Al4Ni2RhIr in R-3m, (11-20) face, slab thickness = 10.4 Å; DFT-PBEsol; surface energy σ: 1.72 J m-2
LaBiTe in P4/nmm, Se substituting for Te, 1 in 8; BLYP; computed HOMO-LUMO energy gap ΔEHL: 0.000 eV
ordered Hf0.25Zr0.25Ti0.5S2 in C2/m, 2D sheet, 2L; HSE06+D3; average nearest-neighbour interatomic distance: 2.445 angstrom; thickness t measured between outermost atomic centres: 8.870 angstrom; average interlayer distance d: 5.981 angstrom
Cd4HgO5 in I4/m; OFR2 (remark: doubtful: it includes the strain energy of another functional's geometry); formation energy: -0.97 eV/atom
ZnTe (zinc telluride) in P6_422, Ag-for-Zn substitution, 1/12 substitution; DFT-PBEsol; computed maximum bandgap in the neighbourhood of the Fermi energy: 0.316 eV; computed HOMO-LUMO energy gap ΔEHL: 0.000 eV; vs experiment: undoped ZnTe (zinc blende, F-43m): band gap 2.25 eV
A15 AuNb3; GAM; DOS near EF (about ±0.4 eV): 1.218 states/eV per atom
ScBa2O4 in I4/mmm; DFT-PBEsol; bulk modulus B0: 101 GPa
Al2SiO5 in Pnnm; DD-RSH-CAM; computed maximum bandgap in the neighbourhood of the Fermi energy: 9.516 eV; computed HOMO-LUMO energy gap ΔEHL: 9.516 eV; vs experiment: band gap 9.2 eV (andalusite, 300 K, normal-incidence specular reflectance)
RaPo3 in P4/mbm; DFT-r2SCAN; directional harmonic mean hole mass ⟨1/mh*⟩⁻¹: 0.387 m_e
IrRhGa8Al2 in I422; DFT-PBEsol; formation energy: -0.36 eV/atom
Ru4RhAl5 in P4/mmm, (110) surface, 8.4 Å film; DFT-HSE06; work function φ: 4.89 eV
AlCu6Co in R-3m, (11-20) face, slab thickness = 4.0 Å; HISS (remark: doubtful: it includes the strain energy of another functional's geometry); surface energy σ: 1.45 J m-2